DFT results

Ba4GaIr2O10 (space group Cmc21) / r2SCAN meta-GGA / electrons per atom (filled shells, Ba 5p): 5.9 / band centre from the valence band top (filled shells, Ba 5p): -11.79 eV / electrons per atom (filled shells, Ga 4s): 0.5 / band centre from the valence band top (filled shells, Ga 4s): -6.61 eV / electrons per atom (filled shells, Ga 4p): 0.7 / band centre from the valence band top (filled shells, Ga 4p): -4.49 eV
orthorhombic Ag₂SF (space group Imma, No. 74) / r2SCAN meta-GGA / formation energy: -0.65 eV/atom